According to HSE06 on r2SCAN geometries, an O atom (bonded to 1 In and 2 Ga; 2.77 Å from the defect) at an O vacancy (charge 0; the missing O was bonded to 2 In and 1 Ga; nearest metals Ga at 1.6 Å, In at 1.8 Å, In at 2.4 Å, Ga at 3.3 Å and Zn at 3.4 Å) in a-InGaZnO4 model prepared by cooling at 3 K/ps (remark: such values missed their lab check; a learned potential made the glass) has a ¹⁷O quadrupole coupling constant (C_Q) of 5.08 MHz.